DFT results

Task: estimate the r²SCAN result for rhombohedral CaCuZnAl (R3m).
Answer: volume per atom 20.1 A^3/atom

Q: What does r2SCAN+rVV10 give for NaBr·H2O (Pmma)?
A: The enthalpy of formation is -1.35 eV per atom.

Task: estimate the r²SCAN result for tetragonal YScNiRu (P4mm).
Answer: bulk modulus 116 GPa

Task: estimate the r2SCAN+rVV10 result for C14H15BrN2O4 (P21).
Answer: calculated E_g^dir 4.32 eV

Q: What does r²SCAN give for monoclinic VAgGa (P2₁/m)?
A: The number of 4p electrons per gallium atom in filled states is 2.6 and the mean energy of the filled gallium 4p states measured from the Fermi level is -3.20 eV.

Task: estimate the r²SCAN result for monoclinic CsRbTe₅ (Cm).
Answer: non-SOC r2SCAN band gap 0.62 eV

Task: estimate the r²SCAN result for orthorhombic CeNiZn₂ (Cmcm).
Answer: main component V_zz of the EFG tensor at Ni 12.9 ×10²¹ V/m², asymmetry parameter of the electric field gradient at Ni 0.10, absolute value of the nuclear quadrupole coupling constant of nickel 50.6 MHz, max. NQR freq. (Ni) 25.3 MHz, main component V_zz of the EFG tensor at Zn 1.89 ×10²¹ V/m² and asymmetry parameter of the electric field gradient at Zn 0.56

Task: estimate the r²SCAN result for orthorhombic YAuGa (Imm2).
Answer: number of 4p electrons per gallium atom in filled states 2.6 and mean energy of the filled gallium 4p states measured from the Fermi level -2.74 eV

Task: estimate the r²SCAN result for rhombohedral Sc₅N₄ (R3̄m).
Answer: shortest Sc–N distance 2.15 Å

Task: estimate the r2SCAN+rVV10 result for trigonal CsKNbCl₆ (P3̄1c).
Answer: magnetic moment 0.11 μ_B/atom

Q: What does r2SCAN shifted to the HSE06 gap give for monoclinic Mg₂TaNi₃Sb₃ (Cc)?
A: The refractive index in the long-wavelength limit is 4.41, the high-frequency dielectric constant is 19.4, the refractive index n (λ = 589 nm) is 4.23, the long-wavelength birefringence is 0.033, the birefringence at 589 nm is 0.431 and the direct absorption edge (α = 1 μm⁻¹) is 1.15 eV.

Q: What does r²SCAN give for monoclinic Ca₂AlGeAs (P2₁/m)?
A: The C11 is 72.6 GPa, the C12 is 40.9 GPa, the C13 is 37.8 GPa, the C22 is 106 GPa, the C23 is 19.3 GPa and the C33 is 91.1 GPa.

Q: What does HSE give for Tb(OH)2Br (P21/m) (remark: 4f levels left out)?
A: The calculated energy band gap is 5.21 eV.

Q: What does r2SCAN+U give for orthorhombic Li₂NiCl₄ (Cmmm)?
A: The electron effective mass m_e* along the c direction is 1.9 m_0 and the electron mass parallel to the a-axis is 5.8 m_0.

Q: What does r²SCAN give for orthorhombic AgPdO₃ (Cmmm)?
A: The Im ε_inter at ħω = 3 eV is 9.7 and the Im ε_inter at ħω = 5 eV is 4.8.

Task: estimate the r²SCAN result for Ru2GaB2 (I4/mmm).
Answer: ρλ figure of merit along the worst transport axis 49.7 ×10⁻¹⁶ Ω m²

Q: What does r²SCAN give for Nb3Mn4Al (P4/mmm)?
A: The mean atoms-in-molecules (AIM) charge on Nb is 0.62 e, the mean atoms-in-molecules (AIM) charge on Mn is -0.55 e and the mean atoms-in-molecules (AIM) charge on Al is 0.31 e.

Task: estimate the r²SCAN result for Ti3Mn2 (P4/mmm).
Answer: L* value 74, color coordinate a* 1, CIE 1976 b* coordinate -2 and CIELAB chroma 2

Task: estimate the r²SCAN result for orthorhombic La₄Ni₃Si (Pmm2).
Answer: mean atoms-in-molecules (AIM) charge on La 1.10 e, mean atoms-in-molecules (AIM) charge on Ni -1.06 e and mean atoms-in-molecules (AIM) charge on Si -1.21 e

Task: estimate the r²SCAN result for Ba3AgBiO6 (R-3c).
Answer: conduction-band density-of-states effective mass 0.50 m_0, electron effective density of states (Nc) at 300 K 8.9e+18 cm^-3, gap to the next-higher conduction band 0.66 eV, hole mass 3.6 m_0, m*_DOS,h 9.9 m_0 and effective density of states in the valence band at 300 K 7.8e+20 cm^-3

Q: What does r²SCAN give for tetragonal La₂Pd₃ZnSn₄ (P4̄m2)?
A: The spectral width of the hyperbolic regime is 0.00 eV and the mean ε2 over 800–2500 nm (interband only, no Drude term) is 24.

Q: What does r2SCAN+U give for monoclinic SnV₃O₈ (Cm)?
A: The magnetic moment is 0.25 μ_B/atom.

Task: estimate the r²SCAN result for tetragonal Ce₄ThN₅H₄ (I4̄).
Answer: VB1–VB2 splitting in the spin channel of the VBM 1.35 eV and energy offset to the valence-band maximum of the other spin channel 1.38 eV

Task: estimate the r²SCAN result for tetragonal CaPd₂Sb₂ (I4/mmm).
Answer: Re ε_r at 633 nm wavelength -1.2 and optical dielectric constant (imaginary part, 633 nm) 13